First-principles data

a Si dangling bond (backed by three N) with added Cl near the interface of SiO2 on Si3N4, 6.8 Å into the amorphous Si3N4 from interface 1 by DFT-HSE06 (remark: one site in one model; a metastable level; the glass itself may hold the carrier; a lower structure may be missing; the passivant doesn't stay bonded at the defect; the defect moves or rebonds away from this site; this method missed its lab check) → defect level (+2/+1) above E_V of a-Si3N4 0.94 eV